First-principles data

SrLa2Ir [R3m]
functional: DFT-r2SCAN
volume: 39.9 Å3/atom

NH4MnBr3 [P63]
functional: r²SCAN+U+rVV10
energy above the convex hull: 6 meV/atom
mass density: 3.34 g cm⁻³

Cu3Cr(PO4)4 [Pm]
functional: r²SCAN+U
formation enthalpy: -1.81 eV/atom

Ag5 Al3 [No. 1]
functional: DFT-r2SCAN
Ag 4d electron count per atom (filled states): 9.8
centre of gravity of the occupied Ag 4d states with respect to the Fermi energy: -5.64 eV
Al 3p electron count per atom (filled states): 2.6
centre of gravity of the occupied Al 3p states with respect to the Fermi energy: -3.97 eV

Ga2 Mg1 Rh2 Zn2 [No. 166]
functional: DFT-r2SCAN
Rh-4d N(EF) per eV per Rh atom: 0.65
Zn-3d N(EF) per eV per Zn atom: 0.009
Ga-4s N(EF) per eV per Ga atom: 0.061
Ga-4p N(EF) per eV per Ga atom: 0.55

Mg2 Nb1 Pt3 [No. 123]
functional: DFT-r2SCAN
Nb 4d electron count per atom (filled states): 4.2
centre of gravity of the occupied Nb 4d states with respect to the Fermi energy: -2.71 eV
Pt 5d electron count per atom (filled states): 9.2
centre of gravity of the occupied Pt 5d states with respect to the Fermi energy: -3.74 eV

Li2 Mg8 Ni1 [No. 12]
functional: DFT-r2SCAN
formation enthalpy: -0.04 eV/atom

Mg1 Pd4 Sr2 Zn3 [No. 115]
functional: DFT-r2SCAN
Drude plasma frequency: 4.21 eV
√⟨v_F²⟩: 6.17 ×10⁵ m/s
resistivity–mean free path product (ρλ): 19.0 ×10⁻¹⁶ Ω m²
minimum plasma energy ħω_p: 3.84 eV
ωp,max: 4.38 eV
ρλ along the most favorable axis: 17.8 ×10⁻¹⁶ Ω m²